Simulation summary

Q: What does r2SCAN give for ScTiNi2 (Fm-3m)?
A: The D_calc is 6.05 g/cm³, the cohesive energy Ec is 4.87 eV atom⁻¹ and the D(EF) is 0.92 per eV per atom.

Task: estimate the PBE result for SmTaO4 (I41/amd).
Answer: V/N 15.7 Å3/atom

Q: What does PBE give for NiPdGe (P4/nmm)?
A: The D_calc is 9.47 g/cm³, the decomposition energy ΔEd (compound minus competing phases) is -40 meV atom⁻¹, the cohesive energy Ec is 4.52 eV atom⁻¹ and the D(EF) is 0.17 per eV per atom.
Experimentally, NiPdGe (P4/nmm) has a density of 9.74 g/cm³ (PbFCl type, X-ray density, X-ray diffraction).

Task: estimate the PBE result for Zr4Ir7As6 (Im-3m).
Answer: D_calc 12.65 g/cm³, decomposition energy ΔEd (compound minus competing phases) 242 meV atom⁻¹, cohesive energy Ec 6.06 eV atom⁻¹ and D(EF) 0.82 per eV per atom

Q: What does r2SCAN+rVV10 give for ZnCoSe2 (I-42d)?
A: The ΔEf is -0.54 eV atom⁻¹.

Q: What does PBEsol+DMFT at 600 K, paramagnetic give for Sr2CrMoO6 (I4/m) (double counting: following, kelvin: 600)?
A: The paramagnetic bandgap Eg calculated with DMFT is 0.0 eV, the maximum persistent local moment μ_loc (one Cartesian component, paramagnetic DMFT) is 2.7 μB and the largest equal-time local moment along one axis in DMFT is 2.94 μB.

Task: estimate the r2SCAN result for half-Heusler ZrRuTe.
Answer: V/N 20.8 Å3/atom

Q: What does HSE06 give for Ba2CdH6 (P-3m1)?
A: The magnetic moment is 0.00 μ_B/atom.

Q: What does PBE give for AlB2-type ScB2 (P6/mmm)?
A: The D_calc is 3.67 g/cm³, the decomposition energy ΔEd (compound minus competing phases) is -448 meV atom⁻¹, the cohesive energy Ec is 6.38 eV atom⁻¹ and the D(EF) is 0.32 per eV per atom.
In the lab, it shows a density of 3.67 g/cm³ (hexagonal, theoretical density).

Q: What does PBE give for Rb2ZnOS (Cmc21)?
A: The V/N is 27.4 Å3/atom.

Q: What does PBE give for Mo5B3 (I4/mcm)?
A: The ΔEf is -0.36 eV atom⁻¹.

Q: What does r2SCAN give for Hg2OI (C2/c)?
A: The ΔEf is -0.36 eV atom⁻¹.